First-principles data

crystal & space group & functional & remark & net moment [μB per atom] \\
\hline
Na2Pt2As & C2/c & r2SCAN & - & 0.00 \\
Sc4Pd2In5 & P2/m & r2SCAN & - & 0.00 \\
Co2Al9 & P21/c & r2SCAN & - & 0.00 \\
Lu17MnAl6O36 & P1 & r2SCAN & the magnetic order is undecided & 0.07 \\
Sr2Bi2O2Te3 & C2/m & r2SCAN & - & 0.00 \\
Ba7Ca2Mn5O20 & R-3m & r2SCAN+U & - & 0.00 \\
Mg8Sn8Sb15Se & C2 & HSEsol & - & 0.00 \\
Nb4AlSb2 & I4/mcm & r2SCAN & - & 0.00 \\
YCo3Ni2 & P6/mmm & r2SCAN & - & 0.97 \\
Ho2Nb3Si4 & Pnma & r2SCAN & 4f moments left out & 0.00 \\
Y2Ru5Ga9 & I4/mmm & r2SCAN & - & 0.00 \\
Li2CuAl2 & R-3m & r2SCAN & - & 0.00 \\